DFT results

lattice diffusion of S in Ru
functional: DFT (r2SCAN)
remark: this method missed its lab check
migration barrier of the pair of substitutional S and a vacancy on Ru sites: 1.63 eV
migration barrier of the S interstitial or interstitialcy: 0.90 eV